Cl in an interstitial position (Cl_i) in nickel monoaluminide (NiAl) (space group Pm-3m) (ground-state configuration, Cl adjacent to 2 Ni and 2 Al, Cl2 gas as the Cl reservoir) was studied in PBEsol on rescaled r2SCAN geometries (remark: not checked against measurements; the small cell strains the interstitial, raising its energy), where its dissolution energy neglecting zero-point vibrations equals 5.16 eV and its solution energy E_sol with r²SCAN ZPE equals 5.21 eV.
Bi on Si's site in diamond cubic Si (space group Fd-3m) was studied in hybrid DFT (HSE06), where its nearest-neighbour Bi–Si distance, charge state +1 equals 2.58 angstrom and its displacement of Bi from the lattice site in charge state +1 equals 0.05 angstrom.
A Ga atom (neighbours O at 1.85, 1.88, 2.02 and 2.09 Å; H at 1.68 Å; nearest metal Zn at 3.13 Å; 1.68 Å from the defect) at an O vacancy holding one H (charge -1; as H on metal; the missing O was bonded to 1 In, 1 Ga and 1 Zn; nearest metals Zn at 1.5 Å, Ga at 1.9 Å, In at 2.2 Å, Zn at 2.7 Å and In at 3.1 Å) in low-density a-InGaZnO4 (ρ = 5.24 g/cm³) was studied in HSE06 ΔSCF on r2SCAN geometries (remark: not checked against measurements; a learned potential made the glass; metals trap two of the electrons, and in HSE06 such forms are almost never as stable as charge +1; without the cell's charged background, about 0.2 eV higher per unit of positive charge), where its Ga 2p XPS binding energy shift vs. the mean over Ga atoms in the defect-free film equals -0.16 eV.
the breaking of the silicon-silicon bond in Si(SiH3)F2-SiH3 (a molecular model of silicon) by the H2F3⁻ ion in water (3 extra explicit H2O, [etchant] = 1 M, associative pathway) was studied in DLPNO-CCSD(T)/CBS//B3LYP-D4 plus ωB97M-V/SMD solvation (remark: this method missed its lab check; no saddle was found, so a constrained structure stands in for it), where its ΔG_TS1 referenced to the separate reactants (Si–F bond making and H transfer, T = 25 °C) equals 35.4 kJ mol⁻¹ and its ΔG(separated reactants → TS2) for Si–Si bond cleavage at 25 °C equals 70.0 kJ mol⁻¹.
The reaction O-SiMe2(NMe2)* + H2O2 → O-SiMe(NMe2)(OMe)* + H2O (oxidant's insertion; following O-H* + SiMe2(NMe2)2 → O-SiMe2(NMe2)* + HNMe2; the grafted Si is bonded to one O of the surface) on α-cristobalite SiO2(101) with 4.9 single silanols per nm² (1.63 nm² cell) was studied in rev-vdW-DF2//r2SCAN+rVV10 (remark: not checked against measurements), where its adsorption energy before reaction, E(adsorbed) − E(separated) equals -0.63 eV, its reaction energy from separated reactants to separated products equals -3.41 eV, its E(separated products, best site found) − E(separated reactants) equals -3.58 eV, its E(adsorbed products) − E(separated reactants), before desorption equals -4.14 eV and its product desorption energy equals 0.73 eV.
Within PBE0-D3(BJ), the gas-phase reaction SbCl2(NHMe) → SbCl2 + NHMe (remark: not checked against measurements) is found to have an enthalpy of bond dissociation at 298 K of 248.7 kJ mol⁻¹ and an entropy of reaction, ΔS_rxn (T = 298 K, P = 1 bar) of 171 J/(mol K).
An O atom (bonded to 4 In; 2.69 Å from the defect) at an O vacancy holding two H (charge +2; as one H on metal and a hydroxyl; the missing O was bonded to 4 In; nearest metals In at 2.1 Å, In at 2.2 Å, In at 2.7 Å, In at 3.1 Å and In at 3.5 Å) in amorphous In-Zn oxide (In:Zn = 2:1) was studied in DFT (r2SCAN) (remark: such values missed their lab check; a learned potential made the glass), where its ¹⁷O quadrupolar coupling constant C_Q equals -2.09 MHz and its EFG tensor asymmetry equals 0.28.
Within r2SCAN-D4/SMD//B3LYP-D4, the aqueous cleavage of the In-N bond of In(OH)2(H2O)-NH2 (a cluster model of InN) by acid hydrolysis with H3O⁺ (3 further explicit waters, etchant at 1 mol/L, hydrolysis) (remark: this method missed its lab check; includes the metal's uptake of water; the metal may hold too few waters) is found to have a Gibbs free energy of the reactant complex relative to the separated reactants at 25 °C of -44.9 kJ mol⁻¹, a Gibbs energy of activation Δ‡G from separated reactants (indium–nitrogen bond cleavage, T = 25 °C) of 3.4 kJ mol⁻¹ and a ΔG of the product complex vs. separated reactants (25 °C) of -34.3 kJ mol⁻¹.
Within RPBE, aluminum arsenide (AlAs) (space group F-43m) (stretched along [100], otherwise unconstrained) (remark: not checked against measurements) is found to have an engineering tensile strain at peak stress of 32.5 %.
Within PBE0-D3(BJ), gaseous As(nPr)3 is found to have a molecular dipole moment of 0.93 D, an ε_HOMO of -6.37 eV, a calculated energy difference between the LUMO and the HOMO of 6.21 eV, an E_ZPVE of 741.7 kJ mol⁻¹, a standard molar entropy S°_m(298 K) of 506 J/(mol K) and a strongest infrared absorption peak, harmonic wavenumber of 3116 cm^-1.
gaseous CdO (name: cadmium monoxide) was studied in ωB97M-V//ωB97X-D3(BJ) (remark: not checked against measurements; spin-contaminated; not a one-electron transition, so may not be a spectrum's first strong band; the neutral has a lower form), where its vertical electron affinity equals 2.03 eV.
Within r2SCAN+rVV10, the etch step (*NH)2(*O)Si(OH) + HF(g) + H2O(g) → (*NH)(*O)SiF(OH) + *NH2 + H2O(g) (HF breaking the Si-N back bond, with H2O as the proton's relay) on non-crystalline Si2N2O with functional groups at areal densities of 1.7 nm⁻² (NH2), 3.4 nm⁻² (OH) and 3.4 nm⁻² (NH) (attack on the 1.73 Å bond of the Si with pre-reaction bonds to O (1.62, 1.66 Å) and N (1.70, 1.73 Å), in a cell of 1.18 nm²) (remark: not checked against measurements; one patch of a glass that a learned potential made; one site of one small amorphous model; the surface is metastable, as it has a lower form) is found to have a co-adsorption energy of the two reactant molecules (negative if bound) of -1.45 eV and an E(separated products) − E(separated reactants) at the best site found of -1.30 eV.
Within transition-state theory on HSE06-D3(BJ)//r2SCAN+rVV10, the reaction N-H* + SiH4 → N-SiH3* + H2 (first ligand exchange) on β-phase Si3N4(0001) with surface group densities of 6.0 nm⁻² (NH2) and 6.0 nm⁻² (NH) (slab model with a 1.50 nm² lateral cell) (remark: r2SCAN+rVV10 missed its lab check on barriers) is found to have a decadic logarithm of the rate per available site in 1/s, from the gas phase over the barrier, at 1 Torr and 100 °C of -12.1, a decadic logarithm of the rate per available site in 1/s, from the gas phase over the barrier, at 1 Torr and 200 °C of -9.1, a decadic logarithm of the rate per available site in 1/s, from the gas phase over the barrier, at 1 Torr and 300 °C of -7.1, a decadic logarithm of the rate per available site in 1/s, from the gas phase over the barrier, at 1 Torr and 400 °C of -5.6, a log10[k(100 °C)/s⁻¹], starting from the adsorbed state of -6.0 and a log10[k(200 °C)/s⁻¹], starting from the adsorbed state of -2.4.
the CH3C(CH)O + O → CH3C(C)O + OH reaction with all species adsorbed on Mo(110) was studied in harmonic transition-state theory on optB88-vdW//rev-vdW-DF2 (remark: the same calculation in rev-vdW-DF2 missed its lab check on barriers), where its log10 k_fwd (s⁻¹ per site, unit coverages) at 200 °C equals 0.0, its log10 k_fwd (s⁻¹ per site, unit coverages) at 300 °C equals 2.3, its log10 k_fwd (s⁻¹ per site, unit coverages) at 400 °C equals 3.9 and its lg(k_rev/s⁻¹) at 300 °C, site-normalised, unit coverages equals 9.3.
The etch step (*Ge)3GeBr + HBr(g) → (*Ge)2GeBr2 + *GeH (HBr breaking the Ge-Ge back bond) on Br-covered Ge(111) with one adatom bound to each topmost Ge (simulation box with 1.25 nm² in-plane area) was studied in r2SCAN+rVV10, where its change in outward dipole moment per cell from the initial surface to the transition state equals 0.05 e Å, its Hirshfeld partial charge on the reacting bromine in the transition state equals 0.06 e, its Hirshfeld partial charge on the reacting hydrogen in the transition state equals -0.02 e and its Δμ_⊥ per cell (initial surface → adsorbed products, outward positive) equals 0.01 e Å.
In-substituted wurtzite AlN (8.33% of all cation sites) with substitution limited to every second c-plane cation layer (unstrained Al44In4N48 supercell) was studied in DFT-LDA, where its ε_⊥(0) relative to c at fixed strain equals 8.39 and its clamped static relative permittivity along the c axis equals 9.79.
the Ca + Br system (two neutral atoms in free space) (lowest-energy electronic solution found, vs. two non-interacting atoms) was studied in scalar-relativistic Hartree-Fock (remark: not checked against measurements), where its interaction energy ΔE_int at 0.6 Å equals 725.8 eV, its interaction energy ΔE_int at 0.7 Å equals 452.5 eV, its interaction energy ΔE_int at 0.8 Å equals 298.0 eV, its interaction energy ΔE_int at 0.9 Å equals 199.6 eV, its interaction energy ΔE_int at 1 Å equals 133.5 eV and its interaction energy ΔE_int at 1.1 Å equals 90.59 eV.
The reaction B-O + HF → B-F + H-O of one molecule with one B-O bond in BPSG with an atomic ratio B:P:Si = 3:2:14 (modeled as Si28B6P4O75) (single site picked for low TS energy, d(B–O) = 1.36 Å, attacked B coordination 3 O, leaving O coordination 1 B + 1 Si, ∠B–O–Si = 139°) was studied in PBE0-D3(BJ) on r2SCAN+rVV10 geometries (remark: the glass is a bond-switching model), where its calculated supercell bandgap at the Γ point prior to insertion of the molecule equals 7.81 eV and its calculated E_g (supercell, Γ, pre-reaction complex) equals 7.80 eV.
Within ωB97M-V//ωB97X-D3(BJ), gaseous GeCl3(NC4H8) (name: trichloro(pyrrolidino)germane) is found to have a Cl 3p weight in the excess-electron MO of the relaxed anion of 45 %, a Ge 4s weight in the excess-electron MO of the relaxed anion of 28 %, a Ge 4p weight in the excess-electron MO of the relaxed anion of 18 % and a r_rms of the extra electron's orbital in the relaxed anion of 2.2 angstrom.
SiH(CH3)3* → Si(CH3)3* + H* on Ir(111) was studied in r2SCAN+rVV10//rev-vdW-DF2 (remark: the same calculation in rev-vdW-DF2 missed its lab check; the path may rise further; it probably has a faster way to split; only an estimate, as no saddle converged), where its reaction barrier measured from the adsorbed reactant equals 0.15 eV and its E_a,app (from the gas-phase reactant) equals -0.41 eV.
electron-impact ion-pair formation from gas-phase TiCl(OH)2 yielding TiCl(OH)⁺ and OH⁻ was studied in r2SCAN-D4//ωB97X-D3(BJ) (remark: not checked against measurements), where its thermodynamic energy threshold E_thr at 0 K equals 10.82 eV.
Within transition-state theory on optB88-vdW//r2SCAN+rVV10 (no better than guessing on published processes), the initial uptake of MoO2Cl2 after the inhibitor butylphosphonic acid (100 Pa; a full layer wherever it stays) on bare Mo(110) versus AlN(0001), with NH2 on three in four of the top Al atoms and NH3 on the rest (precursor at 10 Pa) (remark: r2SCAN+rVV10 missed its lab check on sticking probabilities; first steps on ideal surfaces, not a film's selectivity; the limits are for a further step that takes 1 s or no time; this approach missed its lab check on selectivity) is found to have a minimum log10 ratio of the uptake rate on Mo(110) to that on AlN at 250 °C of -24.5 and an upper bound on log10 of the uptake-rate ratio, Mo(110) to AlN, at 250 °C of -21.6.
The reaction [C4H9O3P]H* + HfCl4 → [C4H9O3P]HfCl3* + HCl at a full inhibitor layer of butylphosphonic acid (bound by BuPO3H2 + OH* → PC4H10O3* + H2O; 3.3 per nm²), less one molecule per cell, on non-crystalline HfO2 with 6.7 surface OH groups per square nanometer (A = 1.19 nm², P = 10 Pa) was studied in transition-state theory on HSE06-D3(BJ)//r2SCAN+rVV10 (remark: not checked against measurements; one patch of a glass that a learned potential made; the reference layer relaxed to a lower form; with estimated vibrations), where its log₁₀ of the net reaction rate per surface site (s⁻¹) at 150 °C, side reactions ignored equals 1.6, its log₁₀ of the net reaction rate per surface site (s⁻¹) at 250 °C, side reactions ignored equals 3.6 and its log₁₀ of the net reaction rate per surface site (s⁻¹) at 350 °C, side reactions ignored equals 4.0.
The reaction B-N + H2 → B-H + H-N of one molecule with one B-N bond in SiBCN (amorphous, 8 at% H, model formula Si28B24N54C8H10) (bond with min. E_TS among those tested) was studied in rev-vdW-DF2 on r2SCAN+rVV10 geometries (remark: barely checked against measurements; the glass is a bond-switching model; this glass's gap and easiest reactions may be those of defects; probably about 0.2 eV too low, to judge by coupled cluster on molecules), where its activation energy E_a from the lowest-energy pre-reaction state at the bond equals 0.84 eV.